Calculated properties

C6H5NO7PbS (P-1, #2)
functional: r²SCAN+rVV10
electron DOS mass m_de: 8.2 m_e
effective density of states for electrons at T = 300 K: 5.9e+20 cm⁻³
splitting between the lowest and second-lowest conduction bands: 0.04 eV
hole effective mass m_p*: 1.9 m_e
hole density-of-states effective mass: 3.1 m_e
effective valence band density of states (300 K): 1.4e+20 cm⁻³

C16H17NO4 (P21, #4)
functional: r²SCAN+rVV10
electron DOS mass m_de: 13 m_e
effective density of states for electrons at T = 300 K: 1.2e+21 cm⁻³
splitting between the lowest and second-lowest conduction bands: 0.00 eV
hole density-of-states effective mass: 19 m_e
effective valence band density of states (300 K): 2.1e+21 cm⁻³
energy separation between the two highest valence bands: 0.00 eV

C20H32CdN4O6S2 (P-1)
functional: r²SCAN+rVV10
electron DOS mass m_de: 12 m_e
effective density of states for electrons at T = 300 K: 9.8e+20 cm⁻³
splitting between the lowest and second-lowest conduction bands: 0.62 eV
hole effective mass m_p*: 16 m_e
hole density-of-states effective mass: 12 m_e
effective valence band density of states (300 K): 1e+21 cm⁻³

Rb2NaPaS4 (P2/m, #10)
functional: r²SCAN+rVV10
electron DOS mass m_de: 15 m_e
effective density of states for electrons at T = 300 K: 1.4e+21 cm⁻³
splitting between the lowest and second-lowest conduction bands: 0.02 eV
hole effective mass m_p*: 2.1 m_e
hole density-of-states effective mass: 3.0 m_e
effective valence band density of states (300 K): 1.3e+20 cm⁻³

RaPb2BrF5 (P4/nmm, #129)
functional: r2SCAN
electron DOS mass m_de: 0.49 m_e
effective density of states for electrons at T = 300 K: 8.7e+18 cm⁻³
splitting between the lowest and second-lowest conduction bands: 1.06 eV
hole effective mass m_p*: 2.3 m_e
hole density-of-states effective mass: 5.5 m_e
effective valence band density of states (300 K): 3.3e+20 cm⁻³

LiAuBr2 (R-3m)
functional: r²SCAN+rVV10
electron DOS mass m_de: 0.70 m_e
effective density of states for electrons at T = 300 K: 1.5e+19 cm⁻³
splitting between the lowest and second-lowest conduction bands: 3.35 eV
hole effective mass m_p*: 1.5 m_e
hole density-of-states effective mass: 5.4 m_e
effective valence band density of states (300 K): 3.2e+20 cm⁻³

double perovskite NaLa2TaO6
functional: r2SCAN
electron DOS mass m_de: 3.8 m_e
effective density of states for electrons at T = 300 K: 1.9e+20 cm⁻³
splitting between the lowest and second-lowest conduction bands: 0.00 eV
hole effective mass m_p*: 4.7 m_e
hole density-of-states effective mass: 10 m_e
effective valence band density of states (300 K): 8.4e+20 cm⁻³

Ba2EuO3Br (P4/nmm, #129)
functional: r2SCAN
electron DOS mass m_de: 3.6 m_e
effective density of states for electrons at T = 300 K: 1.7e+20 cm⁻³
separation between the lowest conduction band and the next one of the same spin: 0.03 eV
spin splitting between the conduction band edges: 2.39 eV
hole effective mass m_p*: 3.5 m_e
hole density-of-states effective mass: 2.9 m_e

Cu2ZnSiS4 (Pmn21)
functional: r2SCAN
electron DOS mass m_de: 0.27 m_e
effective density of states for electrons at T = 300 K: 3.6e+18 cm⁻³
splitting between the lowest and second-lowest conduction bands: 0.35 eV
hole effective mass m_p*: 1.1 m_e
hole density-of-states effective mass: 1.4 m_e
effective valence band density of states (300 K): 4.1e+19 cm⁻³

CeNbN3 (P21/m, #11)
functional: r2SCAN
electron DOS mass m_de: 11 m_e
effective density of states for electrons at T = 300 K: 8.6e+20 cm⁻³
splitting between the lowest and second-lowest conduction bands: 0.00 eV
hole effective mass m_p*: 1.2 m_e
hole density-of-states effective mass: 2.3 m_e
effective valence band density of states (300 K): 8.9e+19 cm⁻³

ThTi2O6 (C2/c, #15)
functional: r2SCAN
electron DOS mass m_de: 8.5 m_e
effective density of states for electrons at T = 300 K: 6.2e+20 cm⁻³
splitting between the lowest and second-lowest conduction bands: 0.00 eV
hole effective mass m_p*: 3.9 m_e
hole density-of-states effective mass: 7.3 m_e
effective valence band density of states (300 K): 5e+20 cm⁻³

NiMn3Cr8S16 (R3m, #160)
functional: r2SCAN
electron DOS mass m_de: 6.5 m_e
effective density of states for electrons at T = 300 K: 4.1e+20 cm⁻³
separation between the lowest conduction band and the next one of the same spin: 0.04 eV
spin splitting between the conduction band edges: 0.78 eV
hole effective mass m_p*: 3.3 m_e
hole density-of-states effective mass: 3.8 m_e

Tl3Cd2SnF9 (P-3m1, #164)
functional: r2SCAN
electron DOS mass m_de: 3.4 m_e
effective density of states for electrons at T = 300 K: 1.6e+20 cm⁻³
splitting between the lowest and second-lowest conduction bands: 0.00 eV
hole effective mass m_p*: 2.8 m_e
hole density-of-states effective mass: 4.1 m_e
effective valence band density of states (300 K): 2.1e+20 cm⁻³

BaPb2O2S (P21/m, #11)
functional: r²SCAN+rVV10
electron DOS mass m_de: 1.8 m_e
effective density of states for electrons at T = 300 K: 5.8e+19 cm⁻³
splitting between the lowest and second-lowest conduction bands: 0.16 eV
hole effective mass m_p*: 1.1 m_e
hole density-of-states effective mass: 1.9 m_e
effective valence band density of states (300 K): 6.7e+19 cm⁻³

RbEuPS4 (P21/m, #11)
functional: r²SCAN+rVV10
electron DOS mass m_de: 0.74 m_e
effective density of states for electrons at T = 300 K: 1.6e+19 cm⁻³
separation between the lowest conduction band and the next one of the same spin: 0.34 eV
spin splitting between the conduction band edges: 0.01 eV
hole density-of-states effective mass: 16 m_e
effective valence band density of states (300 K): 1.6e+21 cm⁻³

PON9 (P21/c, #14)
functional: r²SCAN+rVV10
electron DOS mass m_de: 6.6 m_e
effective density of states for electrons at T = 300 K: 4.2e+20 cm⁻³
splitting between the lowest and second-lowest conduction bands: 0.00 eV
hole effective mass m_p*: 10 m_e
hole density-of-states effective mass: 13 m_e
effective valence band density of states (300 K): 1.1e+21 cm⁻³

CsKMoBr6 (P312, #149)
functional: r²SCAN+U+rVV10
electron DOS mass m_de: 3.9 m_e
effective density of states for electrons at T = 300 K: 1.9e+20 cm⁻³
separation between the lowest conduction band and the next one of the same spin: 1.38 eV
hole effective mass m_p*: 17 m_e
hole density-of-states effective mass: 13 m_e
effective valence band density of states (300 K): 1.1e+21 cm⁻³

Rb3MgCd2Cl9 (P-3m1, #164)
functional: r²SCAN+rVV10
electron DOS mass m_de: 0.33 m_e
effective density of states for electrons at T = 300 K: 4.7e+18 cm⁻³
splitting between the lowest and second-lowest conduction bands: 2.60 eV
hole effective mass m_p*: 2.8 m_e
hole density-of-states effective mass: 10 m_e
effective valence band density of states (300 K): 8e+20 cm⁻³

Cs3Na2NpS6 (C2/m, #12)
functional: r²SCAN+rVV10
electron DOS mass m_de: 33 m_e
effective density of states for electrons at T = 300 K: 4.8e+21 cm⁻³
splitting between the lowest and second-lowest conduction bands: 0.35 eV
hole effective mass m_p*: 1.9 m_e
hole density-of-states effective mass: 2.8 m_e
effective valence band density of states (300 K): 1.2e+20 cm⁻³

HgTiO3 (R-3c, #167)
functional: r2SCAN
electron DOS mass m_de: 0.50 m_e
effective density of states for electrons at T = 300 K: 8.9e+18 cm⁻³
splitting between the lowest and second-lowest conduction bands: 0.44 eV
hole effective mass m_p*: 2.8 m_e
hole density-of-states effective mass: 5.0 m_e
effective valence band density of states (300 K): 2.8e+20 cm⁻³

Na3Li3HgBr8 (R-3m, #166)
functional: r²SCAN+rVV10
electron DOS mass m_de: 0.42 m_e
effective density of states for electrons at T = 300 K: 6.9e+18 cm⁻³
splitting between the lowest and second-lowest conduction bands: 2.91 eV
hole effective mass m_p*: 1.9 m_e
hole density-of-states effective mass: 8.3 m_e
effective valence band density of states (300 K): 6e+20 cm⁻³

C6H4Cl2O2S (P21/c)
functional: r²SCAN+rVV10
electron DOS mass m_de: 1.6 m_e
effective density of states for electrons at T = 300 K: 5.2e+19 cm⁻³
splitting between the lowest and second-lowest conduction bands: 0.00 eV
hole effective mass m_p*: 7.4 m_e
hole density-of-states effective mass: 13 m_e
effective valence band density of states (300 K): 1.2e+21 cm⁻³

RbBiIF3 (C2/m, #12)
functional: r2SCAN
electron DOS mass m_de: 6.6 m_e
effective density of states for electrons at T = 300 K: 4.3e+20 cm⁻³
splitting between the lowest and second-lowest conduction bands: 0.15 eV
hole effective mass m_p*: 0.96 m_e
hole density-of-states effective mass: 2.8 m_e
effective valence band density of states (300 K): 1.2e+20 cm⁻³

CaSc2S4 (Fd-3m, #227)
functional: r2SCAN
electron DOS mass m_de: 1.1 m_e
effective density of states for electrons at T = 300 K: 2.9e+19 cm⁻³
splitting between the lowest and second-lowest conduction bands: 0.00 eV
hole effective mass m_p*: 2.8 m_e
hole density-of-states effective mass: 10 m_e
effective valence band density of states (300 K): 8.1e+20 cm⁻³